Computed values

| crystal | space group | case | theory | energy of formation of the defect with the Fermi energy at the gap centre, in the growth limit that favours it [eV] |
|---|---|---|---|---|
| MgCdTe2 | P-4m2 | Na on Cd's site | the study of a defect (r2SCAN+rVV10, against HSE06's band edges, with one trapped carrier's self-interaction removed) | 0.49 |